According to DFT (r2SCAN), trigonal InTi3CN (P-3m1) has a Bader volume averaged over Ti sites of 9.4 Å^3, a Bader volume averaged over In sites of 25.1 Å^3, a Bader volume averaged over C sites of 13.1 Å^3 and a Bader volume averaged over N sites of 11.8 Å^3. At the DFT (r2SCAN) level, tetragonal AgYSr2 (P4mm) shows a Bader volume averaged over Sr sites of 35.0 Å^3, a Bader volume averaged over Y sites of 36.6 Å^3 and a Bader volume averaged over Ag sites of 42.9 Å^3. At the DFT (r2SCAN) level, rhombohedral Sc3PtNa3O8 (R-3m) shows a Bader volume averaged over Na sites of 8.1 Å^3, a Bader volume averaged over Pt sites of 13.1 Å^3, a Bader volume averaged over Sc sites of 8.4 Å^3 and a Bader volume averaged over O sites of 15.1 Å^3. According to r2SCAN+U, monoclinic CrGa2NiO6 (C2/c) has a Bader volume averaged over Ni sites of 8.5 Å^3, a Bader volume averaged over Ga sites of 8.5 Å^3, a Bader volume averaged over Cr sites of 6.9 Å^3 and a Bader volume averaged over O sites of 12.1 Å^3. At the DFT (r2SCAN) level, hexagonal Sn2Ga3CuY3 (P-62m) shows a Bader volume averaged over Y sites of 16.8 Å^3, a Bader volume averaged over Cu sites of 17.2 Å^3, a Bader volume averaged over Ga sites of 21.3 Å^3 and a Bader volume averaged over Sn sites of 32.6 Å^3. At the DFT (r2SCAN) level, Ca2RhPt3Ga4 (P-4m2) shows a Bader volume averaged over Ca sites of 13.6 Å^3, a Bader volume averaged over Rh sites of 20.6 Å^3, a Bader volume averaged over Pt sites of 26.4 Å^3 and a Bader volume averaged over Ga sites of 14.6 Å^3. At the DFT (r2SCAN) level, La8Cu2In (C2/m) shows a Bader volume averaged over La sites of 30.2 Å^3, a Bader volume averaged over Cu sites of 28.6 Å^3 and a Bader volume averaged over In sites of 41.8 Å^3. At the DFT (r2SCAN) level, orthorhombic SnBaSi2O6 (Cmcm) shows a Bader volume averaged over Ba sites of 24.1 Å^3, a Bader volume averaged over Sn sites of 25.5 Å^3, a Bader volume averaged over Si sites of 2.8 Å^3 and a Bader volume averaged over O sites of 16.0 Å^3. According to r2SCAN+rVV10, CPO-27-Ni (C8H2Ni2O6) has a Bader volume averaged over Ni sites of 10.8 Å^3, a Bader volume averaged over H sites of 5.8 Å^3, a Bader volume averaged over C sites of 9.0 Å^3 and a Bader volume averaged over O sites of 14.1 Å^3. At the DFT (r2SCAN) level, tetragonal Rh2LiSi2 (P4/mbm) shows a Bader volume averaged over Li sites of 3.5 Å^3, a Bader volume averaged over Rh sites of 19.4 Å^3 and a Bader volume averaged over Si sites of 12.3 Å^3. According to DFT (r2SCAN), Mg4ZrPt5 (P4/mmm) has a Bader volume averaged over Mg sites of 5.1 Å^3, a Bader volume averaged over Zr sites of 13.0 Å^3 and a Bader volume averaged over Pt sites of 25.3 Å^3. At the DFT (r2SCAN) level, trigonal EuLaNaH6 (P3) shows a Bader volume averaged over Na sites of 10.0 Å^3, a Bader volume averaged over La sites of 21.1 Å^3, a Bader volume averaged over Eu sites of 19.9 Å^3 and a Bader volume averaged over H sites of 11.5 Å^3. According to DFT (r2SCAN), tetragonal Sn4Ga3PdSr2 (P-4m2) has a Bader volume averaged over Sr sites of 21.1 Å^3, a Bader volume averaged over Pd sites of 25.3 Å^3, a Bader volume averaged over Ga sites of 22.9 Å^3 and a Bader volume averaged over Sn sites of 29.4 Å^3. According to DFT (r2SCAN), MgRu4Sn6 (I-42m) has a Bader volume averaged over Mg sites of 8.2 Å^3, a Bader volume averaged over Ru sites of 20.9 Å^3 and a Bader volume averaged over Sn sites of 22.9 Å^3. According to r2SCAN+rVV10, orthorhombic hexachloroethane (Pnma) has a Bader volume averaged over C sites of 5.8 Å^3 and a Bader volume averaged over Cl sites of 27.0 Å^3. At the DFT (r2SCAN) level, wulfenite (lead(II) molybdate) (I4_1/a) shows a Bader volume averaged over Pb sites of 20.2 Å^3, a Bader volume averaged over Mo sites of 10.2 Å^3 and a Bader volume averaged over O sites of 14.8 Å^3. At the DFT (r2SCAN) level, cubic Zn4MoTi (F-43m) shows a Bader volume averaged over Ti sites of 11.2 Å^3, a Bader volume averaged over Mo sites of 19.1 Å^3 and a Bader volume averaged over Zn sites of 13.5 Å^3. According to DFT (r2SCAN), Cr2CoPt9 (P4/mmm) has a Bader volume averaged over Cr sites of 9.5 Å^3, a Bader volume averaged over Co sites of 9.8 Å^3 and a Bader volume averaged over Pt sites of 16.5 Å^3. At the DFT (r2SCAN) level, orthorhombic Ga7Ag5Ca (Imm2) shows a Bader volume averaged over Ca sites of 14.8 Å^3, a Bader volume averaged over Ag sites of 19.0 Å^3 and a Bader volume averaged over Ga sites of 18.1 Å^3. According to DFT (r2SCAN), Ba4LaPt3O12 (C2/m) has a Bader volume averaged over Ba sites of 24.0 Å^3, a Bader volume averaged over La sites of 17.4 Å^3, a Bader volume averaged over Pt sites of 12.3 Å^3 and a Bader volume averaged over O sites of 13.7 Å^3. According to DFT (r2SCAN), rhombohedral Hf7Ba2O16 (R-3) has a Bader volume averaged over Ba sites of 21.7 Å^3, a Bader volume averaged over Hf sites of 10.0 Å^3 and a Bader volume averaged over O sites of 13.1 Å^3. According to DFT (r2SCAN), orthorhombic IrCo (Pmmn) has a Bader volume averaged over Co sites of 10.1 Å^3 and a Bader volume averaged over Ir sites of 15.3 Å^3. At the r2SCAN+rVV10 level, monoclinic rubidium hydrogen sulfide (P2_1/m) shows a Bader volume averaged over Rb sites of 29.3 Å^3, a Bader volume averaged over H sites of 7.8 Å^3 and a Bader volume averaged over S sites of 39.0 Å^3. At the r2SCAN+U level, monoclinic Cu2Bi3Sb3O14 (C2/m) shows a Bader volume averaged over Bi sites of 17.1 Å^3, a Bader volume averaged over Cu sites of 10.0 Å^3, a Bader volume averaged over Sb sites of 8.9 Å^3 and a Bader volume averaged over O sites of 13.0 Å^3.